compound, space group, method, absorption of a small sphere in water (400 to 700 nm) [μm²/μm³], absorption of a small sphere in water (700 to 1350 nm) [μm²/μm³]
cubic IrNb3, Pm-3n, r2SCAN, 9.2, 2.9
hexagonal Ge3Si3Ti10, P-62m, r2SCAN, 16, 4.3
orthorhombic Pd3Pt2V, Cmmm, r2SCAN, 10, 3.0
monoclinic BiLa6Si2Te3, C2/m, r2SCAN+rVV10, 12, 5.4
hexagonal Ga4LiMg, P-6m2, r2SCAN, 6.8, 5.3
cubic FeHfRuSc, F-43m, r2SCAN, 11, 5.0
tetragonal GeLaPt3, P4mm, r2SCAN, 17, 4.4
tetragonal Al2Au4Ca, I4/mmm, r2SCAN, 18, 4.2
tetragonal CrFSe2Si, P4/mmm, r2SCAN, 27, 13
rhombohedral Li5Sn2, R-3m, r2SCAN, 10, 13
tetragonal LaNi2PSb, P4/nmm, r2SCAN, 18, 6.8
tetragonal MoNb14Sn, P4/mmm, r2SCAN, 13, 3.5
monoclinic BSe5Ta4, C2/m, r2SCAN, 14, 3.8
SrMgCu, P-62m, r2SCAN, 35, 4.4
hexagonal Nb3Si3V2, P6_3/mcm, r2SCAN, 12, 4.6
orthorhombic Ir2W, Cmcm, r2SCAN, 8.0, 3.1